DFT results

Crystal & Symmetry & Theory & Calculated band gap [eV] \\
\hline
Cu$_2$BeGeS$_4$ & I$\bar{4}$2m & r2SCANh & 1.45 \\